Simulation summary

Ca2MgO3 in P-3m1
functional: N12
volume: 12 Å³ per atom

ordered Al0.75Ga0.25N in P6_3mc
functional: LDA
remark: doubtful: it includes the strain energy of another functional's geometry
energy of mixing from AlN and GaN in the P63mc structure: 2.308 meV/atom

NiAs2 (nickel diarsenide) in C2/c, on the lattice of PdAs2
functional: HSE06
calculated smallest direct gap: 1.008 eV
experiment: unstrained NiAs2 (β, rammelsbergite, marcasite type, Pnnm): band gap 0.05 eV (ceramic, thermal gap, approximate, from data at 400-500 K, resistivity vs temperature)

Ga5AlP6 in C222
functional: HSE06
formation energy: -0.6 eV per atom

BiRbSe2 in R-3m
functional: HSE06
calculated band gap: 1.7 eV

Cd3SSe2 in P3m1
functional: M06-SX
volume: 27 Å³ per atom

Cs2SnH6 in P-3m1
functional: LDA
remark: without LO-TO splitting
highest zone-center phonon frequency: 1547 cm⁻¹

gamma-nickel orthosilicate, +1.6% biaxial strain in the (110) plane, other dimensions held
functional: r2SCAN+rVV10
net magnetic moment: 0.6 μB per atom